Calculated properties

Ga2BAs3 in P3m1, under biaxial strain of -1% in the (0001) plane; r2SCAN; E(ε) − E(0) 2.492 meV atom⁻¹; average in-plane normal stress (+ tensile, − compressive) -1.969 GPa
ordered Hf0.5Zr0.5O2 in P21/c, under biaxial strain of +3% in the (001) plane, other dimensions fixed; CHGNet 0.3.0 (machine-learned potential); E(ε) − E(0) 31.98 meV atom⁻¹; average in-plane normal stress (+ tensile, − compressive) 12.42 GPa